DFT results

fluorinated rutile SnO2(110), with 4.7 terminal F and 4.7 bridging F per nm², recoil ejection of F from the surface, individual trajectory of fluorine recoiling perpendicularly outward from the very top of the slab, initial kinetic energy 4.687 eV, 1 F–Sn bond to the surface, 0 K, 1.29 nm² cell | r²SCAN molecular dynamics | outward normal displacement of F at t = 8.31 fs 0.53 Å | outward normal displacement of F at t = 19.38 fs 1.06 Å | outward normal displacement of F at t = 35.59 fs 1.57 Å | outward normal displacement of F at t = 56.59 fs 2.04 Å